[r²SCAN+rVV10] AlN (wurtzite), Sr content 4.17% and Ge content 4.17% of cation sites, unstressed, disorder represented by a single Al44Sr2Ge2N48 quasirandom cell (remark: not checked against measurements): unit-cell parameter a = 3.138 angstrom, cell length c = 5.029 angstrom
[PBE0-D3(BJ)//ωB97X-D3(BJ)] ion-pair production in the gas phase (e + TiF3(NH2) → TiF3⁺ + NH2⁻ + e) (remark: not checked against measurements): thermodynamic threshold energy at 0 K = 12.28 eV
[r²SCAN+rVV10] Si(100)-(2×1), with one F on each dimer atom, etch step (*Ge)2(*GeF)SiF + F(g) → (*Ge)2SiF2 + *GeF• (F• breaking the Si-Ge dimer bond, from the Si side; Ge in place of three of the site's Si neighbours), 1.18 nm² cell (remark: this method missed its lab check on barriers; no saddle was found; semilocal DFT tends to lower or remove radicals' barriers): activation energy from the initial state = 0.00 eV
[r²SCAN+rVV10] α-cristobalite SiO2(101) surface with 4.9 single silanol groups per nm², band of the rock of CH2 bonded to C and N (mixed with the rock of CH3 bonded to C; rock of CH3 bonded to N; the higher in wavenumber of 2 such; one mode per cell) at the reacting site after the step O-H* + Hf(NEtMe)4 → O-Hf(NEtMe)3* + HNEtMe, cell area 1.6 nm² (remark: not checked against measurements; the product may have lower forms): IR intensity per cell from the dynamic dipole normal to the surface = 0.1 km/mol